Simulation summary

According to mTASK, SiSe2 (space group P-3m1) has a theoretical band-gap energy of 1.6 eV. When SiSe2 (phase not stated) is measured, the band gap is 2.4 eV.
According to DFT-LDA, BaCd2O3 (space group Immm) (remark: doubtful) has an orientationally averaged electronic relative permittivity εr,∞ of 5.884 and a polarization-averaged long-wavelength refractive index of 2.426.
At the r²SCAN level, SrAlF6 (space group Fm-3m) (under biaxial strain of +3.6% in the (001) plane, other dimensions fixed) shows a mean distance to the closest neighbouring atom of 1.884 angstrom, a smallest first-neighbour distance of fluorine of 1.792 angstrom and a longest center-to-vertex distance in the F coordination polyhedron of 1.821 angstrom.
According to PET-MAD-S 1.6 (machine-learned potential), ScCuSe2 (space group R-3m) (remark: without LO-TO splitting) has a highest optical phonon frequency at Γ of 321 cm^-1.